Calculated properties

Crystal	Symmetry	Method	V/N [Å³ per atom]
GeAs4	R-3m	vdW-DF3-opt2	20.0
Al10Ge2NiZn	I4mm, No. 107	DFT (PBEsol)	15.8
ordered Hg0.25Zn0.75Sb2	P21, No. 4	r2SCAN meta-GGA	32.2
Cr2O6Ru	P42/mnm, No. 136	r²SCAN+U	10.0